First-principles data

Formula & Symmetry & Case & Functional & Remark & Result & measured \\
\hline
In3AlO6 & R3 & - & PBE+D3 & - & formation energy from the elements -1.9 eV atom⁻¹ & - \\
wurtzite InAs(11-20) slab & P63mc & 10.7 Å thick layer & r²SCAN+D3(BJ) & doubtful: it includes the strain energy of another functional's geometry & E_surf 0.6 J/m² & InAs (F-43m): surface energy 0.43 J/m² (single crystal, (110) face, indentation) \\
InN(10-10) slab & - & 9.2 Å thick layer & DFT-r2SCAN & - & average nearest-neighbour interatomic distance 2.098 Å; geometric slab thickness excluding atomic radii 7.173 Å; shortest interatomic contact 2.045 Å & - \\
AlSb & F-43m & (110) surface, 4.4 Å film & PBEsol+D3(BJ) & - & electron affinity χ 3.8 eV & electron affinity 3.65 eV (single crystal, (110) face, photoelectric threshold minus gap) \\
NbW3S8 & Pmm2 & neutral niobium antisite on the tungsten site (site 3 of 3), supercell of 24 atoms & GFN1-xTB (tight binding) & - & electronic density of states near the Fermi level (within about 0.4 eV) 0.480 states/eV per atom & - \\
RbTiPBr2 & P-6m2 & - & SevenNet-l3i5 (machine-learned potential) & - & V/N 31 Å3/atom & - \\
In4Ga4SbAs3Bi4 & R3m & - & DFT-PBEsol & - & calculated density 6.454 g cm⁻³; average nearest-neighbour interatomic distance 2.661 Å; a 4.458 Å; lattice constant c 86.13 Å; average distance between Sb and its 4 nearest neighbours 2.676 Å; average distance between As and its 4 nearest neighbours 2.639 Å & - \\
AuCuSn2(11-20) slab & P-6m2 & 4.2 Å thick layer & DFT-PBEsol & - & average nearest-neighbour interatomic distance 2.568 Å; geometric slab thickness excluding atomic radii 2.607 Å; shortest interatomic contact 2.398 Å & - \\